First-principles data

| formula | symmetry | method | self-consistent r2SCAN magnetic anisotropy energy per magnetic atom [meV] |
|---|---|---|---|
| hexagonal Fe2P (iron phosphide) | P-62m, No. 189 | r2SCAN with spin-orbit coupling, self-consistent | 0.160 |